formula; symmetry; functional; result
Ba₂Mn₂Fe₇GaO₁₆; #7; r2SCAN+U; bulk modulus B_0 130 GPa
Zr3VPd4Pb4; P-43m; DFT-r2SCAN; V/N 21.9 Å^3/atom
gallium sesquioxide(010); #9; DFT-r2SCAN; surface energy γ 1.20 J m⁻²
Ru₃Se₅F₂; #14; r2SCAN+rVV10; calculated band gap 0.00 eV
Ta₆ReCo₆; #166; DFT-r2SCAN; E_form -0.18 eV per atom
NbWFe₄(11-22); #186; DFT-PBEsol; surface energy γ 3.35 J m⁻²
La₂MgMn₂P₂N₂; #139; DFT-r2SCAN; "maximum local moment m_max 3.75 μB; volume magnetization μ_0M 0.00 T; magnitude of the spin polarisation of the Fermi-level density of states 0.00 %; energy by which FM order is favored over the best competing order -500 meV per magnetic atom"
VSi₂O₆; #15; r2SCAN+U; "theoretical density 3.30 g/cm3; energy above the convex hull of competing phases 64 meV per atom"